Simulation summary

We ran DFT (r2SCAN) on CaN$_2$Ta (space group R$\bar{3}$m) and found that its cell volume per atom is 12.0 Å^3/atom.
We ran r²SCAN+rVV10 on DyMg$_2$S$_3$ (space group P$\bar{3}$m1) and found that its cell volume per atom is 18.6 Å^3/atom.
When B$_2$CdMg$_2$ (space group R$\bar{3}$m) is calculated with r²SCAN+rVV10, the cell volume per atom is 14.0 Å^3/atom.
We ran DFT (r2SCAN) on Al$_6$Sr (space group P4/mmm) and found that its cell volume per atom is 21.6 Å^3/atom.